DFT results

Task: estimate the SevenNet-0 (machine-learned potential) result for HfNbMnCo (F-43m).
Answer: heat of formation -0.22 eV per atom

Q: What does r2SCAN give for AgZn₂Ga (R3m)?
A: The heat of formation is 0.03 eV per atom.

Q: What does AM05 give for ordered AlP₀.₂Sb₀.₄As₀.₄ (Cm) (remark: doubtful: it includes the strain energy of another functional's geometry)?
A: The heat of formation is -0.27 eV per atom.

Q: What does PBEsol give for Al₆B₂N₂AsP₅ (P1) (remark: doubtful: it relaxed to a cell whose proportions differ from the given one's by over 8%)?
A: The heat of formation is -0.42 eV per atom.

Task: estimate the OFR2 result for RhPt₃Sb₈ (R3̄) (remark: doubtful: it includes the strain energy of another functional's geometry).
Answer: heat of formation -0.49 eV per atom

Q: What does PET-MAD-S 1.6 (machine-learned potential) give for MgBe₃Po₄ (P4̄3m)?
A: The heat of formation is -0.23 eV per atom.

Q: What does r²SCAN+rVV10 give for NbMo₂SSe₅ (Cm) (remark: doubtful: it includes the strain energy of another functional's geometry)?
A: The heat of formation is -0.88 eV per atom.

Task: estimate the PBEsol result for ordered Al₂Se₁.₅S₀.₅Te (Cm).
Answer: heat of formation -0.73 eV per atom

Task: estimate the vdW-DF-cx result for MnNiS₄ (C2/m) (remark: doubtful: it includes the strain energy of another functional's geometry).
Answer: heat of formation -0.62 eV per atom

Task: estimate the PBEsol result for Tl₄Cr₂F₂ICl₅ (C2/m).
Answer: heat of formation -1.16 eV per atom

Q: What does r2SCAN give for Sr₂Ag₂PBi (P3m1) (remark: doubtful: it includes the strain energy of another functional's geometry)?
A: The heat of formation is -0.73 eV per atom.

Q: What does PBEsol give for Mg2Pd5Ag5 (C2/m)?
A: The heat of formation is -0.27 eV per atom.